Simulation summary

crystal	symmetry	system	theory	d_NN(Mg–N) [angstrom]	spring constant for stretching between magnesium and the closest nitrogen atom [eV/Å²]	magnesium–nitrogen separation for the 2nd to 3rd closest neighbouring nitrogen atoms [angstrom]	Mg–N stretching force constant for the 2nd to 3rd nearest N atoms [eV/Å²]	Mg–N distance (4th to 5th nearest N atoms) [angstrom]	bond-stretching force constant k between Mg and its 4th through 5th closest N atoms [eV/Å²]
wurtzite AlN	P63mc	interstitial Mg, neutral	HSE06	1.98	7.5	2.19	0.7	2.26	0.3